| crystal | case | functional | remark | result |
|---|---|---|---|---|
| amorphous Al2O3 with 7.2 F per nm² | F atom (bonded to 2 Al of the surface; F-surface Al 1.75 to 1.78 Å) of reacted F2 (split into 2 × F (on Al)), coverage 0.90 per nm² | HSE06 ΔSCF on r²SCAN+rVV10 geometries | its lab check passed, but had no case like this; one small patch, and a learned potential made the glass; the surface is metastable, as it has a lower form; other products may be lower | F 1s BE (vs. E_vac of the adsorbate-free surface, one-point calibration to experiment) 695.06 eV |
| amorphous Hf2Si2O5N2 | one H2 molecule, at one cell's bottleneck, in a ring of 3 Hf, 4 Si, 3 N and 4 O atoms, centred 1.86 Å from the nearest atom of the undisturbed glass, closest contact H to O 2.13 Å, at the transition state | r²SCAN+rVV10 | a learned potential made the glass | largest harmonic wavenumber of the guest species with the host immobilized 4420 cm-1; harmonic vibrational frequency of the guest's 2nd highest mode with the glass atoms frozen 840 cm-1; 3rd highest guest harmonic frequency in the frozen-host approximation 580 cm-1; ω_harm of the guest (4th highest mode, fixed host) 380 cm-1; ω_harm of the guest (5th highest mode, fixed host) 330 cm-1 |
| amorphous SiO2 with an orthorhombic Hf0.5Zr0.5O2(100) overlayer | O atom (bonded to 2 Si at 1.69 to 1.74 Å, 1 Hf at 2.58 Å and 1 Zr at 2.61 Å; 3.3 Å from the defect's centre; 0.3 Å into the amorphous SiO2 from the interface) at an O vacancy with added Cl (charge +3; 0.5 Å into the amorphous SiO2 from the interface) in a stack | r²SCAN ΔSCF on HSE06 geometries | atoms' shifts narrowly missed their lab check; one small model of the interface; the alloy is an ordered stand-in; includes this model's interface dipole | O 1s core-level shift vs. the average line in pristine orthorhombic Hf0.5Zr0.5O2 3.15 eV |
| adsorbate-free monoclinic HfO2(-111) | band of the antisymmetric Hf-O stretch of O bonded to three Hf (mixed with the skeletal bend at Hf bonded to seven O; one mode per cell) at the reacting site before the step HfCl3* → HfCl2* + Cl* (earlier: HfCl4 dissociates at its bond to Cl), 1.3 nm² per periodic cell | DFT-PBEsol | not checked against measurements; rough, from few k-points | infrared band strength per cell, summed over the two in-plane axes 700 km/mol |